DFT results

Formula; Space group; System; Method; Remark; Result; measured
CdHg4STe4; Imm2, orthorhombic; -; r²SCAN; -; "density 7.259 g/cc; mean nearest-neighbor separation 2.766 Å; a-axis lattice constant 4.568 Å; cell parameter along the b axis 4.573 Å; unit-cell parameter c 31.91 Å; mean distance d_avg of the 4 nearest atoms from the Cd site 2.715 Å"; -
CdO; P63/m; -; r²SCAN; -; "density 5.350 g/cc; mean nearest-neighbor separation 2.134 Å; a-axis lattice constant 8.620 Å; unit-cell parameter c 3.716 Å; mean distance d_avg of the 4 nearest atoms from the Cd site 2.210 Å"; CdO (cubic, Fm-3m): density = 8150 kg/m³ (298 K)
CuBi2VO6; C2/m, monoclinic; -; r²SCAN; doubtful: a missing or small moment may come from starting with too little spin, or none; "density 8.398 g/cc; mean nearest-neighbor separation 1.979 Å; a-axis lattice constant 9.778 Å; cell parameter along the b axis 5.382 Å; unit-cell parameter c 5.074 Å; β (conventional cell) 111.4 °"; CuBi2VO6 (namibite): density = 6.76 g/cm³ (X-ray cell)
Ag2HfZn3; P4/mmm; -; r²SCAN; -; "density 10.06 g/cc; mean nearest-neighbor separation 2.751 Å; a-axis lattice constant 3.035 Å; unit-cell parameter c 10.59 Å; mean distance d_avg of the 14 nearest atoms from the Ag site 2.927 Å"; -
FeSi2; P42/mnm; -; r²SCAN; -; "density 4.274 g/cc; mean nearest-neighbor separation 2.212 Å; a-axis lattice constant 5.588 Å; unit-cell parameter c 2.788 Å; mean distance d_avg of the 3 nearest atoms from the Si site 2.223 Å"; FeSi2 (β, orthorhombic, Cmce): density = 4.93 g/cm³ (X-ray)
TiNbPt6; P4/mmm, tetragonal; -; r²SCAN; -; "density 17.69 g/cc; mean nearest-neighbor separation 2.784 Å; a-axis lattice constant 3.947 Å; unit-cell parameter c 7.903 Å; mean distance d_avg of the 12 nearest atoms from the Pt site 2.792 Å"; -
Cd5MgS4Se2; Pmm2, orthorhombic; -; r²SCAN; -; "density 4.638 g/cc; mean nearest-neighbor separation 2.537 Å; a-axis lattice constant 4.193 Å; cell parameter along the b axis 12.59 Å; unit-cell parameter c 5.918 Å; mean distance d_avg of the 4 nearest atoms from the Mg site 2.516 Å"; -
LuIrF6; R-3, rhombohedral; -; PBEsol; -; "density 6.395 g/cc; mean nearest-neighbor separation 2.013 Å; a-axis lattice constant 5.504 Å; unit-cell parameter c 14.29 Å; mean distance d_avg of the 6 nearest atoms from the Ir site 1.997 Å"; -
Na2In2Se3Te; C2, monoclinic; -; r²SCAN; -; "density 4.136 g/cc; mean nearest-neighbor separation 2.690 Å; a-axis lattice constant 12.72 Å; cell parameter along the b axis 6.803 Å; unit-cell parameter c 6.939 Å; β (conventional cell) 121.2 °"; -
Na4H2O2BrCl; Pm, monoclinic; -; r²SCAN; -; "density 2.527 g/cc; mean nearest-neighbor separation 1.857 Å; a-axis lattice constant 6.126 Å; cell parameter along the b axis 3.697 Å; unit-cell parameter c 7.340 Å; β (conventional cell) 107.5 °"; -
BaCa; Pmmn, orthorhombic; -; PBEsol; -; "density 3.079 g/cc; mean nearest-neighbor separation 4.042 Å; a-axis lattice constant 4.067 Å; cell parameter along the b axis 6.626 Å; unit-cell parameter c 7.102 Å; mean distance d_avg of the 12 nearest atoms from the Ca site 4.070 Å"; -
NbW3; P4/mmm, tetragonal; -; r²SCAN; -; "density 16.39 g/cc; mean nearest-neighbor separation 2.768 Å; a-axis lattice constant 4.519 Å; unit-cell parameter c 3.197 Å; mean distance d_avg of the 8 nearest atoms from the Nb site 2.768 Å"; -
CaO3; Aea2, orthorhombic; -; r²SCAN; -; "density 3.034 g/cc; mean nearest-neighbor separation 1.676 Å; a-axis lattice constant 5.656 Å; cell parameter along the b axis 6.080 Å; unit-cell parameter c 5.607 Å; average distance from the O site to its first coordination shell 1.447 Å"; -
Hg2Mg3S3Te2; R3m, rhombohedral; -; r²SCAN; -; "density 4.932 g/cc; mean nearest-neighbor separation 2.553 Å; a-axis lattice constant 4.281 Å; unit-cell parameter c 52.53 Å; mean distance d_avg of the 4 nearest atoms from the Mg site 2.595 Å"; -
Pb3Sn2Se5; Immm, orthorhombic; -; r²SCAN; -; "density 7.274 g/cc; mean nearest-neighbor separation 3.031 Å; a-axis lattice constant 4.323 Å; cell parameter along the b axis 6.120 Å; unit-cell parameter c 21.64 Å; mean distance d_avg of the 6 nearest atoms from the Se site 3.059 Å"; -
rhombohedral perovskite KNbO3; -; [1-100] axis strained uniaxially by +1%; r²SCAN; -; "density 4.588 g/cc; mean nearest-neighbor separation 2.062 Å"; unstrained KNbO3 (distorted perovskite, Amm2): density = 4.62 g/cm³
CrCu3Te3Se; R3m, rhombohedral; -; r²SCAN; -; "density 5.838 g/cc; mean nearest-neighbor separation 2.449 Å; a-axis lattice constant 8.218 Å; unit-cell parameter c 10.28 Å; average distance between Se and its 4 nearest neighbours 2.391 Å; average distance between Te and its 4 nearest neighbours 2.566 Å"; -
MgSc2Se4; I-42m; -; r²SCAN; -; "density 3.456 g/cc; mean nearest-neighbor separation 2.573 Å; a-axis lattice constant 5.907 Å; unit-cell parameter c 11.84 Å; mean distance d_avg of the 4 nearest atoms from the Sc site 2.572 Å"; -
BaSr3Zn4O8; Pm; -; r²SCAN; -; "density 5.764 g/cc; mean nearest-neighbor separation 2.125 Å; a-axis lattice constant 5.852 Å; cell parameter along the b axis 3.375 Å; unit-cell parameter c 11.52 Å; β (conventional cell) 91.06 °"; -
Ca2Al3Ge; P-6m2, hexagonal; -; r²SCAN; -; "density 2.675 g/cc; mean nearest-neighbor separation 2.767 Å; a-axis lattice constant 4.316 Å; unit-cell parameter c 8.996 Å; mean distance d_avg of the 12 nearest atoms from the Ca site 3.357 Å"; -
HfNiSi; Pnma, orthorhombic; -; PBEsol; -; "density 10.32 g/cc; mean nearest-neighbor separation 2.445 Å; a-axis lattice constant 6.362 Å; cell parameter along the b axis 3.754 Å; unit-cell parameter c 7.151 Å; mean distance d_avg of the 4 nearest atoms from the Ni site 2.373 Å"; -
Z-phase TaCrN; P4/nmm; -; r²SCAN; -; "density 12.40 g/cc; mean nearest-neighbor separation 2.102 Å; a-axis lattice constant 2.995 Å; unit-cell parameter c 7.376 Å; mean distance d_avg of the 5 nearest atoms from the Ta site 2.181 Å"; -
Na2PtI4Br2; P-1, triclinic; -; r2SCAN+D3(BJ); -; "density 5.119 g/cc; mean nearest-neighbor separation 2.691 Å; a-axis lattice constant 7.333 Å; cell parameter along the b axis 7.392 Å; unit-cell parameter c 7.545 Å; mean nearest-neighbour distance of I 2.696 Å"; -
Bi4P2S3; P-3m1, trigonal; -; HSE06+D3; -; "density 7.215 g/cc; mean nearest-neighbor separation 2.765 Å; a-axis lattice constant 4.029 Å; unit-cell parameter c 16.27 Å; mean distance d_avg of the 6 nearest atoms from the P site 2.897 Å"; -
Li2TaNbSe6; R3, rhombohedral; -; HSE06; -; "density 5.718 g/cc; mean nearest-neighbor separation 2.463 Å; a-axis lattice constant 6.588 Å; unit-cell parameter c 17.65 Å; average distance between Ta and its 6 nearest neighbours 2.582 Å; average distance between Nb and its 6 nearest neighbours 2.592 Å"; -
La4TeSe3Cl4; Fmm2, orthorhombic; -; r2SCAN+D3(BJ); -; "density 4.520 g/cc; mean nearest-neighbor separation 2.901 Å; a-axis lattice constant 8.944 Å; cell parameter along the b axis 11.58 Å; unit-cell parameter c 15.07 Å; average distance between Se and its 4 nearest neighbours 3.002 Å"; -
Sc2NbVO7; Cm; -; r²SCAN; -; "density 3.873 g/cc; mean nearest-neighbor separation 1.904 Å; a-axis lattice constant 6.398 Å; cell parameter along the b axis 8.921 Å; unit-cell parameter c 5.274 Å; β (conventional cell) 100.0 °"; -
MoRu2Ag; P4/mmm, tetragonal; -; PBEsol; -; "density 11.43 g/cc; mean nearest-neighbor separation 2.685 Å; a-axis lattice constant 2.733 Å; unit-cell parameter c 7.896 Å; mean distance d_avg of the 12 nearest atoms from the Ru site 2.754 Å"; -
ZrSi2N4; R3m, rhombohedral; -; r²SCAN; -; "density 4.609 g/cc; mean nearest-neighbor separation 1.850 Å; a-axis lattice constant 5.726 Å; unit-cell parameter c 15.48 Å; average distance from the Si site to its first coordination shell 1.903 Å"; -
PdIn; Pnma, orthorhombic; -; PBEsol; -; "density 10.35 g/cc; mean nearest-neighbor separation 2.736 Å; a-axis lattice constant 5.777 Å; cell parameter along the b axis 4.480 Å; unit-cell parameter c 5.486 Å; mean distance d_avg of the 6 nearest atoms from the In site 2.775 Å"; -
Ti3S3Se2Te; R3, rhombohedral; -; r2SCAN+D3(BJ); -; "density 4.513 g/cc; mean nearest-neighbor separation 2.474 Å; a-axis lattice constant 6.059 Å; unit-cell parameter c 18.24 Å; mean distance d_avg of the 6 nearest atoms from the Ti site 2.518 Å"; -
Nb3Pb; Cmcm, orthorhombic; -; PBEsol; -; "density 10.65 g/cc; mean nearest-neighbor separation 2.781 Å; a-axis lattice constant 5.821 Å; cell parameter along the b axis 10.65 Å; unit-cell parameter c 4.885 Å; mean distance d_avg of the 10 nearest atoms from the Nb site 2.947 Å"; -